Calculated properties

Q: What does r²SCAN+rVV10 give for the etch step (*O)SiF3 + HF(g) + HF(g) → *OH + HF(g) + SiF4(g) (HF breaking the last Si-O back bond, with a second HF as the proton's relay; once the site has reacted with 2 HF) on α-cristobalite SiO2(101) with 4.9 single silanols per nm² (1.63 nm² cell)?
A: The ZPE correction to ΔE_coads of both molecules before reaction is 0.17 eV and the change in zero-point energy from the separated reactants to the separated products is 0.07 eV.